crystal  symmetry  theory  theoretical density [g/cm3]  average distance from each atom to its closest neighbor [Å]  lattice parameter a [Å]  lattice parameter c [Å]  average of the 4 shortest interatomic distances from the Sb site [Å]
ordered In₀.₆Ga₀.₄Sb₀.₈As₀.₂  I-4m2  r²SCAN  5.550  2.691  4.454  31.55  2.744